Within RPBE, Ag(111)-supported Pt3 cluster (unreacted with the surface) (remark: the same calculation in r2SCAN+rVV10 missed its lab check) is found to have an energy of the heaped or upright form less the flat-lying form of 0.96 eV.
the breaking of the Hf-O bond in a cluster model of HfO2, Hf(OH)3-OHf(OH)3, on reaction with OH⁻ in the aqueous phase (2 additional explicit water molecules, 1 M etchant, hydrolysis) was studied in ωB97M-V/C-PCM//B3LYP-D4 (remark: this method missed its lab check; the change with temperature is unreliable; the metal has fewer neighbors than in many solids, so may react far more easily than its film; the metal may hold too few waters; ωB97M-V's barriers on metals are below measured ones; forms with a further bridge, which can be much lower, were left out), where its per-bond log10 TST rate (rate in s⁻¹) for 1 M etchant at T = 80 °C equals 1.0.
Within RPBE, an O vacancy near the interface of monoclinic HfO2(001) on amorphous SiO2 (2.2 Å into the amorphous SiO2 from interface 1, total charge 0, reaction: among the atoms of Si-Si + HF, a step that breaks Hf-F, O-Si, Si-F, Si-O and Si-H and forms Si-H and Si-F) (remark: one path at one site in one model; a more direct path may be much lower; not checked against measurements) is found to have a forward activation energy of 1.64 eV and an activation energy for the reverse reaction, Ea,r of 0.37 eV.
the gas-phase reaction WHBr4 → WBr3 + HBr was studied in ωB97M(2)//PBE0-D3(BJ) (remark: not checked against measurements; the products need a change of spin), where its Δ‡H at 298 K (one step) equals 192.6 kJ/mol.